Simulation summary

WSSe, two-dimensional crystal, uniaxially strained in-plane by +3%, normal to a shortest lattice vector
functional: PET-OMat-S (machine-learned potential)
min. optical phonon freq. at Γ (imag. as negative): 105.7 cm-1

Ti2PbSnO6 (R-3)
functional: SevenNet-l3i5 (machine-learned potential)
min. optical phonon freq. at Γ (imag. as negative): -48.98 cm-1

demicheleite-(Br) (bismuth sulfobromide), under biaxial strain of -1.5% in the (100) plane
functional: PBE+D3(BJ)
min. optical phonon freq. at Γ (imag. as negative): 28.02 cm-1
average high-frequency dielectric constant: 8.860
long-wavelength refractive index n_∞ averaged over polarisation directions: 2.977

GaAlPBi (Pmm2)
functional: GGA-PBEsol
min. optical phonon freq. at Γ (imag. as negative): 52.34 cm-1

SnSi5Ge6 (C2), under biaxial strain of +2% in the (010) plane
functional: GFN1-xTB (tight binding)
min. optical phonon freq. at Γ (imag. as negative): 59.66 cm-1

Al2PSb (R3m), 2 GPa
functional: PBE+D3
min. optical phonon freq. at Γ (imag. as negative): 67.65 cm-1

MgPbS2 (R3m)
functional: GGA-PBEsol
min. optical phonon freq. at Γ (imag. as negative): 28.22 cm-1

Sc6AlN7 (R-3m)
functional: PET-OMAD-S (machine-learned potential)
min. optical phonon freq. at Γ (imag. as negative): 95.69 cm-1

GeSi3 (P-4m2), under biaxial strain of -3% in the (100) plane
functional: GGA-PBEsol
min. optical phonon freq. at Γ (imag. as negative): 101.9 cm-1

MoCo (P4/mmm)
functional: PET-OMAD-S (machine-learned potential)
min. optical phonon freq. at Γ (imag. as negative): 179.2 cm-1

FeSi-type ruthenium monosilicide (P213), +3% [111] uniaxial strain, lateral dimensions fixed
functional: PET-OMat-S (machine-learned potential)
min. optical phonon freq. at Γ (imag. as negative): 139.8 cm-1

CdHgSeTe (R3m)
functional: Stillinger-Weber (force field)
min. optical phonon freq. at Γ (imag. as negative): 52.10 cm-1

MgZnSe2 (P3m1)
functional: PET-OMat-S (machine-learned potential)
min. optical phonon freq. at Γ (imag. as negative): 53.10 cm-1

KCdSb (P4/nmm), -0.75% axial strain in the [110] direction
functional: GGA-PBEsol
remark: doubtful
min. optical phonon freq. at Γ (imag. as negative): 33.96 cm-1

SnSi3 (P-4m2), lattice parameters set to Si3Ge values
functional: GGA-PBE
min. optical phonon freq. at Γ (imag. as negative): 58.49 cm-1

Hf4Ni3P8 (P-4m2)
functional: SevenNet-l3i5 (machine-learned potential)
min. optical phonon freq. at Γ (imag. as negative): -96.57 cm-1